| Crystal | System | Method | Remark | O-O bond length within the adsorbate [Å] |
|---|---|---|---|---|
| O2 adsorbed on Ru(0001) precovered with 1.9 chd per nm² | 1.59 nm² cell, chd: 1,3-cyclohexadiene | rev-vdW-DF2 | an adsorbed state may be short-lived; only a state on top of the layer, and a chemisorbed one may have been missed | 1.25 |